compound & space group & system & functional & remark & workfunction [eV] & observed \\
\hline
orthorhombic palladium monosilicide & - & (100) face, d_slab = 5.5 Å & PBEsol & - & 4.98 & - \\
MoB-type tungsten monoboride & - & (110) face, d_slab = 4.4 Å & PBE & - & 4.57 & - \\
Mo (molybdenum) & - & slab model of the (110) surface, ~9 Å thick & r2SCAN & - & 4.65 & - \\
NbSn2 & Fddd & (010) surface, 5.0 Å film & LDA & - & 4.09 & - \\
rutile molybdenum(IV) oxide & - & (100) face, d_slab = 9.3 Å & PBE & - & 4.66 & MoO2 (P21/c): work function 5.9 eV (photoemission spectroscopy) \\
θ-Al2Cu & I4/mcm & (101) surface, 5.6 Å film & PBE+D4 & - & 4.61 & - \\
ZrSnS4 & C2/m, monoclinic & two-dimensional structure, 2 layers thick & LDA & doubtful & 6.58 & - \\
ordered In0.5Ga0.5N & R-3m, rhombohedral & (10-10) face, d_slab = 5.5 Å & PBE & - & 4.79 & - \\
LuZrAu4 & C2/m, monoclinic & (100) face, d_slab = 17.8 Å & PBE & - & 4.81 & - \\
Cu2Sb2Se5 & P-3m1, trigonal & two-dimensional structure, 1 monolayer & PBEsol+D3(BJ) & - & 4.74 & - \\
FeCo2Si & Fm-3m & (110) surface, 5.9 Å film & PBE & - & 4.81 & - \\
FeTi2S4 & C2/m, monoclinic & (001) face, d_slab = 5.1 Å & PBEsol & doubtful & 5.15 & - \\